Simulation summary

- H interstitial in amorphous InGaZnO₄ (cooling rate 270 K/ps), charge -1, hydroxyl configuration, O coordinated to Ga at 1.94 Å and Zn at 2.05 Å, second-nearest O to H at 2.45 Å: DFT (r2SCAN) (remark: a learned potential made the glass; this method's wavenumbers just missed their lab check) harmonic O-H stretch wavenumber 3734 cm-1, O-H bond length 0.967 Å, Bader charge of H 0.58 e